Calculated properties

TiSSe, atomically thin sheet; LDA+SOC; vacuum work function 5.73 eV
2H-gallium(III) arsenide, -2.4% uniaxial strain along [1-100], other dimensions held; GGA-PBEsol; nearest-neighbor distance averaged over all atoms 2.431 angstrom; minimum first-shell coordination distance d_min of As 2.431 angstrom; longest As bond length in the first coordination shell 2.459 angstrom